Simulation summary

| compound | system | functional | remark | result |
|---|---|---|---|---|
| β-Si3N4(0001) with 6.0 NH2 and 6.0 NH per nm² | band of the bend of CH bonded to two C and Ru (mixed with the skeletal bend at CH bonded to two C and Ru; the 4th highest in wavenumber of 4 such; 6 modes per cell) at the reacting site after the step N-H* + Ru(EtCp)(dmpd) → N-Ru(EtCp)* + Hdmpd (dmpd = 2,4-dimethylpentadienyl), 1.5 nm² cell | r2SCAN+rVV10 | such values missed their lab check in r2SCAN+rVV10; the product may have lower forms | harmonic wavenumber of the band's lowest mode 807 cm-1; harmonic wavenumber of the band's highest mode 904 cm-1; harmonic wavenumber (as seen by a field normal to the surface) 856 cm-1; harmonic wavenumber (as seen by a field parallel to the surface) 864 cm-1 |
| alpha-cristobalite SiO2 (101) surface carrying 4.9 × 10¹⁴ single silanols/cm² | band of the rock of CH3 bonded to O (6 modes per cell) at the reacting site before the step O-Hf(OMe)3* + H2S → O-Hf(OMe)2(SH)* + MeOH (earlier: Hf(OMe)4 monomer binds at O-H and loses OMe as MeOH), 1.6 nm² supercell | r2SCAN+rVV10 | such values missed their lab check in r2SCAN+rVV10 | harmonic wavenumber of the band's lowest mode 1172 cm-1; harmonic wavenumber of the band's highest mode 1185 cm-1; harmonic wavenumber (as seen by a field normal to the surface) 1184 cm-1; harmonic wavenumber (as seen by a field parallel to the surface) 1179 cm-1 |
| Ru(0001), with a quarter layer of O in hcp hollows (2×2) | band of the rock of CH3 bonded to Pt (mixed with the bend of CH bonded to two C and Pt; 5 modes per cell) at the reacting site after the step Pt(MeCp)Me3 → Pt(MeCp)Me2* + Me*, 1.0 nm² cell | r2SCAN+rVV10 | such values missed their lab check in r2SCAN+rVV10; the product may have lower forms | harmonic wavenumber of the band's lowest mode 821 cm-1; harmonic wavenumber of the band's highest mode 857 cm-1 |
| (0001)-oriented α-Al2O3 with a hydroxylated surface (15.3 bridging OH sites/nm²) | band of the bend of OH bonded to two Al (the highest in wavenumber of 4 such; 4 modes per cell) at the reacting site after the step O-H* + MoF6 → O-MoF5* + HF, 1.4 nm² supercell | r2SCAN+rVV10 | such values missed their lab check in r2SCAN+rVV10; the product may have lower forms | harmonic wavenumber of the band's lowest mode 932 cm-1; harmonic wavenumber of the band's highest mode 992 cm-1; harmonic wavenumber (as seen by a field normal to the surface) 979 cm-1; harmonic wavenumber (as seen by a field parallel to the surface) 962 cm-1 |
| otherwise H-covered Si(001)-2×1 | band of the rock of GeH3 bonded to Si (mixed with the rock of GeH3 bonded to Ge; motion of the slab's own bonds; 2 modes per cell) at the reacting site after the step Ge2H6(g) → GeH3* + GeH3* (at the two atoms of one dimer (bare Si and bare Ge)), 2.4 nm² cell | r2SCAN+rVV10 | the product may have lower forms | harmonic wavenumber of the band's lowest mode 470 cm-1; harmonic wavenumber of the band's highest mode 474 cm-1 |